Calculated properties

formula	space group	theory	energy spacing of the two uppermost valence bands [eV]
cubic NbMnFeSi	F-43m	DFT (r2SCAN)	0.00